Calculations on the process BClI(g) + e⁻ → BI(g) + Cl⁺(g) + 2e⁻ with ωB97M-V//ωB97X-D3(BJ) (remark: not checked against measurements) yield a thermochemical threshold at 0 K of 16.66 eV.